Computed values

Q: What does DFT (r2SCAN) give for interstitial N in Ba4Nb2O9 (P63/m)?
A: The net cell magnetic moment change ΔM for one added N atom is 1 Bohr magnetons.